Relaxed structures from a DFT study of F on O's site next to N on O's site in ZnO (P63mc)

They can include metastable forms, forms that only their symmetry keeps from distorting, and reference structures, such as a clean host or a free molecule. Many lattices were held, and may come from another functional. Learned potentials proposed many of the starting structures, and made any amorphous part.

A supercell with the defect (1 F, 1 N, 34 O and 36 Zn atoms, charge +1, net moment 1 μB), relaxed in r2SCAN:
72
Lattice="1.6177 -8.4059 -5.2115 -1.6177 8.4059 -5.2115 9.7063 0 -5.2115" pbc="T T T"
O 8.066 -0.908 -13.666
Zn 9.69 -1.846 -13.069
Zn 8.085 0.952 -13.026
O 8.091 -4.657 -11.091
O 6.473 -1.868 -11.052
O 9.696 -1.863 -11.096
O 4.865 0.936 -11.065
O 8.092 0.944 -11.055
O 6.465 3.742 -11.032
O 8.073 6.562 -11.031
Zn 8.096 4.678 -10.454
Zn 6.46 -3.733 -10.43
Zn 1.632 -0.948 -10.428
Zn 4.859 -0.926 -10.427
Zn 8.078 -0.914 -10.432
Zn 3.254 1.854 -10.417
Zn 6.473 1.869 -10.424
Zn 4.853 4.679 -10.424
Zn 9.532 -3.626 -10.327
O 6.46 -3.742 -8.45
O 1.618 -0.934 -8.456
O 4.844 -0.929 -8.45
O 8.073 -0.92 -8.452
O 6.471 1.878 -8.451
O 4.841 4.686 -8.452
O 8.086 4.681 -8.456
O 8.1 -6.482 -8.442
O 3.247 -3.733 -8.436
N 9.736 -3.749 -8.447
O 0.03 1.859 -8.433
O 3.244 1.863 -8.446
O 1.631 4.655 -8.433
Zn 6.46 3.748 -7.852
Zn 6.487 -7.461 -7.826
Zn 4.854 -4.691 -7.827
Zn 8.083 -4.625 -7.783
Zn 3.233 -1.859 -7.824
Zn 6.456 -1.868 -7.835
Zn 9.652 -1.883 -7.789
Zn 1.647 0.92 -7.798
Zn 4.863 0.935 -7.819
Zn 8.072 0.941 -7.821
Zn -0.018 3.741 -7.819
Zn 3.254 3.719 -7.804
Zn 1.616 6.538 -7.817
Zn 4.84 6.548 -7.816
O 3.25 -7.474 -5.853
F 1.652 -4.694 -5.879
O 6.449 -1.868 -5.855
O 4.853 -4.687 -5.849
O 3.218 -1.871 -5.84
O 1.626 0.913 -5.825
O 4.864 0.946 -5.84
O 8.079 0.953 -5.84
O 0.023 3.728 -5.808
O 3.244 3.724 -5.833
O 1.627 6.539 -5.846
Zn 3.378 -3.663 -5.151
Zn 1.594 -0.948 -5.205
Zn 4.847 -0.913 -5.221
Zn 8.049 -0.934 -5.215
Zn 0.01 1.852 -5.223
Zn 3.237 1.86 -5.21
Zn 6.461 1.897 -5.211
Zn 1.641 4.678 -5.224
Zn 1.627 -6.708 -5.15
O 1.579 -0.98 -3.224
O 4.839 -0.921 -3.243
O 0.005 1.849 -3.222
O 3.232 1.848 -3.233
Zn -0.002 3.733 -2.814
Zn 1.624 0.904 -2.618

A supercell with the defect (1 F, 1 N, 34 O and 36 Zn atoms, charge +1, net moment 1 μB), relaxed in HSE06:
72
Lattice="1.6177 -8.4059 -5.2115 -1.6177 8.4059 -5.2115 9.7063 0 -5.2115" pbc="T T T"
O 8.066 -0.907 -13.663
Zn 9.69 -1.845 -13.068
Zn 8.085 0.954 -13.024
O 8.083 -4.66 -11.089
O 6.469 -1.866 -11.054
O 9.694 -1.858 -11.093
O 4.865 0.939 -11.064
O 8.091 0.945 -11.054
O 6.467 3.747 -11.031
O 8.071 6.559 -11.026
Zn 8.097 4.677 -10.451
Zn 6.456 -3.73 -10.434
Zn 9.536 -3.631 -10.36
Zn 1.633 -0.949 -10.426
Zn 4.857 -0.924 -10.428
Zn 8.073 -0.914 -10.436
Zn 3.253 1.855 -10.42
Zn 6.472 1.87 -10.424
Zn 4.853 4.681 -10.42
N 9.761 -3.758 -8.469
O 6.457 -3.733 -8.454
O 1.617 -0.936 -8.454
O 4.839 -0.926 -8.45
O 8.065 -0.922 -8.454
O 6.47 1.877 -8.45
O 4.844 4.687 -8.451
O 8.087 4.679 -8.451
O 8.106 -6.473 -8.442
O 3.246 -3.733 -8.437
O 0.031 1.853 -8.436
O 3.243 1.865 -8.447
O 1.638 4.658 -8.435
Zn 6.46 3.746 -7.852
Zn 6.488 -7.458 -7.826
Zn 4.853 -4.69 -7.828
Zn 8.054 -4.626 -7.774
Zn 3.231 -1.86 -7.824
Zn 6.447 -1.861 -7.831
Zn 9.639 -1.862 -7.776
Zn 1.65 0.917 -7.798
Zn 4.861 0.937 -7.819
Zn 8.072 0.94 -7.824
Zn 0.01 3.726 -7.807
Zn 3.258 3.719 -7.805
Zn 1.615 6.539 -7.814
Zn 4.838 6.551 -7.819
O 3.25 -7.476 -5.852
F 1.652 -4.695 -5.88
O 6.448 -1.867 -5.851
O 4.854 -4.684 -5.848
O 3.219 -1.873 -5.839
O 1.629 0.912 -5.824
O 4.864 0.945 -5.84
O 8.081 0.951 -5.841
O 0.022 3.726 -5.802
O 3.242 3.723 -5.834
O 1.626 6.538 -5.843
Zn 1.628 -6.712 -5.151
Zn 3.381 -3.661 -5.151
Zn 1.597 -0.95 -5.204
Zn 4.846 -0.912 -5.219
Zn 8.048 -0.933 -5.211
Zn 0.012 1.845 -5.224
Zn 3.24 1.859 -5.209
Zn 6.463 1.894 -5.212
Zn 1.644 4.677 -5.225
O 1.573 -0.988 -3.222
O 4.838 -0.919 -3.242
O 0.006 1.846 -3.224
O 3.233 1.851 -3.232
Zn 0.001 3.729 -2.825
Zn 1.627 0.901 -2.619

A supercell with the defect (1 F, 1 N, 34 O and 36 Zn atoms, charge +1, net moment 1 μB), relaxed in PBEsol:
72
Lattice="1.6177 -8.4059 -5.2115 -1.6177 8.4059 -5.2115 9.7063 0 -5.2115" pbc="T T T"
O 8.067 -0.91 -13.668
Zn 9.693 -1.847 -13.071
Zn 8.084 0.95 -13.027
O 8.092 -4.656 -11.092
O 6.475 -1.87 -11.052
O 9.696 -1.86 -11.1
O 4.862 0.932 -11.062
O 8.09 0.942 -11.056
O 6.459 3.736 -11.033
O 8.075 6.565 -11.035
Zn 8.092 4.678 -10.466
Zn 6.46 -3.735 -10.426
Zn 1.632 -0.948 -10.428
Zn 4.861 -0.931 -10.423
Zn 8.079 -0.915 -10.429
Zn 3.254 1.854 -10.414
Zn 6.471 1.867 -10.423
Zn 4.854 4.679 -10.424
Zn 9.521 -3.616 -10.305
O 1.621 -0.933 -8.456
O 4.84 4.685 -8.452
O 8.082 4.683 -8.465
O 8.093 -6.497 -8.443
O 3.248 -3.732 -8.439
O 6.461 -3.747 -8.448
N 9.723 -3.743 -8.435
O 4.85 -0.932 -8.447
O 8.078 -0.916 -8.449
O 0.029 1.857 -8.43
O 3.246 1.862 -8.444
O 6.471 1.878 -8.449
O 1.63 4.656 -8.43
Zn 6.461 3.749 -7.853
Zn 6.482 -7.465 -7.821
Zn 4.855 -4.689 -7.824
Zn 8.103 -4.627 -7.793
Zn 3.235 -1.858 -7.824
Zn 6.466 -1.872 -7.834
Zn 9.663 -1.898 -7.802
Zn 1.647 0.92 -7.797
Zn 4.866 0.932 -7.818
Zn 8.074 0.941 -7.82
Zn -0.035 3.748 -7.834
Zn 3.253 3.718 -7.803
Zn 1.614 6.538 -7.815
Zn 4.843 6.548 -7.817
O 3.25 -7.473 -5.852
F 1.654 -4.693 -5.881
O 6.449 -1.867 -5.853
O 4.852 -4.687 -5.847
O 3.219 -1.867 -5.84
O 1.625 0.914 -5.825
O 4.863 0.946 -5.839
O 8.076 0.954 -5.841
O 0.02 3.728 -5.816
O 3.244 3.724 -5.833
O 1.628 6.539 -5.845
Zn 1.593 -0.947 -5.203
Zn 4.848 -0.913 -5.219
Zn 8.053 -0.934 -5.218
Zn 0.007 1.855 -5.227
Zn 3.236 1.859 -5.209
Zn 6.46 1.899 -5.209
Zn 1.637 4.675 -5.226
Zn 1.625 -6.711 -5.147
Zn 3.38 -3.658 -5.149
O 1.588 -0.966 -3.225
O 4.84 -0.924 -3.241
O 0.004 1.85 -3.226
O 3.233 1.851 -3.232
Zn -0.005 3.736 -2.82
Zn 1.623 0.911 -2.616

A supercell with the defect (1 F, 1 N, 34 O and 36 Zn atoms, charge +1, net moment 1 μB), relaxed in RPBE:
72
Lattice="1.6177 -8.4059 -5.2115 -1.6177 8.4059 -5.2115 9.7063 0 -5.2115" pbc="T T T"
O 8.061 -0.903 -13.671
Zn 9.688 -1.841 -13.081
Zn 8.088 0.957 -13.028
O 8.1 -4.658 -11.1
O 6.478 -1.872 -11.052
O 9.701 -1.865 -11.108
O 4.865 0.93 -11.065
O 8.094 0.942 -11.056
O 6.458 3.738 -11.029
O 8.071 6.57 -11.031
Zn 8.092 4.682 -10.464
Zn 6.47 -3.739 -10.431
Zn 1.632 -0.944 -10.434
Zn 4.863 -0.932 -10.425
Zn 8.086 -0.919 -10.434
Zn 3.258 1.851 -10.413
Zn 6.474 1.865 -10.426
Zn 4.846 4.679 -10.427
Zn 9.538 -3.624 -10.312
O 6.463 -3.75 -8.451
O 1.619 -0.93 -8.46
O 8.077 -0.916 -8.453
O 6.471 1.879 -8.452
O 4.835 4.689 -8.454
O 8.081 4.687 -8.462
O 8.097 -6.488 -8.441
O 3.25 -3.731 -8.428
N 9.731 -3.747 -8.437
O 4.847 -0.932 -8.449
O 0.035 1.862 -8.428
O 3.248 1.862 -8.442
O 1.627 4.65 -8.427
Zn 6.458 3.751 -7.861
Zn 6.489 -7.464 -7.826
Zn 4.857 -4.694 -7.826
Zn 8.105 -4.62 -7.788
Zn 3.231 -1.855 -7.823
Zn 6.464 -1.874 -7.841
Zn 9.654 -1.902 -7.798
Zn 1.65 0.921 -7.793
Zn 4.868 0.932 -7.818
Zn 8.072 0.941 -7.82
Zn -0.031 3.746 -7.818
Zn 3.253 3.718 -7.801
Zn 1.613 6.534 -7.817
Zn 4.84 6.551 -7.817
O 3.252 -7.467 -5.853
F 1.641 -4.689 -5.879
O 6.443 -1.869 -5.86
O 4.846 -4.692 -5.849
O 3.211 -1.871 -5.84
O 1.625 0.912 -5.82
O 4.865 0.945 -5.838
O 8.075 0.959 -5.841
O 0.024 3.729 -5.806
O 3.246 3.724 -5.829
O 1.628 6.539 -5.845
Zn 1.588 -0.95 -5.199
Zn 4.841 -0.917 -5.223
Zn 8.043 -0.93 -5.222
Zn 0.008 1.854 -5.218
Zn 3.237 1.858 -5.21
Zn 6.46 1.901 -5.207
Zn 1.642 4.678 -5.217
Zn 1.625 -6.703 -5.148
Zn 3.37 -3.665 -5.15
O 1.581 -0.975 -3.22
O 4.836 -0.924 -3.244
O 0.006 1.849 -3.216
O 3.235 1.846 -3.233
Zn -0.007 3.738 -2.815
Zn 1.626 0.905 -2.617
